barium manganese iridium oxide (Ba<sub>2</sub>MnIrO<sub>6</sub>) in Fm-3m, No. 225, iridium-193 Mössbauer spectra; DFT-r2SCAN; isomer shift against Ir metal (Ir) 0.59 mm/s; quadrupole splitting (Ir) 0.00 mm/s
intermetallic TaRuIrPt in Pmmm, No. 47, iridium-193 Mössbauer spectra; DFT-r2SCAN; isomer shift against Ir metal (Ir) 0.58 mm/s
intermetallic Mg<sub>2</sub>NbIr<sub>2</sub> in Cmmm, No. 65, iridium-193 Mössbauer spectra; DFT-r2SCAN; isomer shift against Ir metal (Ir) 0.80 mm/s
samarium magnesium iridium oxide (Sm<sub>2</sub>MgIrO<sub>6</sub>) in P2<sub>1</sub>/c, No. 14, iridium-193 Mössbauer spectra; DFT-r2SCAN; isomer shift against Ir metal (Ir) -1.02 mm/s
nickel iridium antimonide (Ni<sub>3</sub>IrSb<sub>8</sub>) in P2/m, No. 10, iridium-193 Mössbauer spectra; DFT-r2SCAN; isomer shift against Ir metal (Ir) 0.00 mm/s
intermetallic Zr<sub>6</sub>IrPd<sub>5</sub> in Immm, No. 71, iridium-193 Mössbauer spectra; DFT-r2SCAN; isomer shift against Ir metal (Ir) 2.67 mm/s
intermetallic Y<sub>8</sub>CoIr<sub>2</sub> in C2/m, No. 12, iridium-193 Mössbauer spectra; DFT-r2SCAN; isomer shift against Ir metal (Ir) 3.00 mm/s
calcium nickel iridium oxide (Ca<sub>2</sub>NiIrO<sub>6</sub>) in C2/m, No. 12, iridium-193 Mössbauer spectra; DFT-r2SCAN; isomer shift against Ir metal (Ir) 0.76 mm/s
intermetallic TiNbIrPt in Pmmm, No. 47, iridium-193 Mössbauer spectra; DFT-r2SCAN; isomer shift against Ir metal (Ir) 1.08 mm/s
barium protactinium iridium oxide (Ba<sub>2</sub>PaIrO<sub>6</sub>) in Fm-3m, No. 225, iridium-193 Mössbauer spectra; DFT-r2SCAN; isomer shift against Ir metal (Ir) -2.04 mm/s; quadrupole splitting (Ir) 0.00 mm/s
intermetallic Cr<sub>6</sub>Rh<sub>5</sub>Ir in Immm, No. 71, iridium-193 Mössbauer spectra; DFT-r2SCAN; isomer shift against Ir metal (Ir) 1.30 mm/s
Hf6IrN in P-1, 193Ir Mössbauer spectrum; DFT-r2SCAN; isomer shift against Ir metal (Ir) 1.87 mm/s